DFT results

Within r²SCAN, Pd at the Σ5 (210)/[001] symmetric tilt GB in body-centred cubic Mo (on a Mo site at a distance of 1.0 Å from the grain boundary plane, 1 solute atom per 0.89 nm² of boundary) (remark: this method missed its lab check) is found to have a segregation energy from substitutional solution in bulk molybdenum (negative when the solute is bound) of -0.96 eV.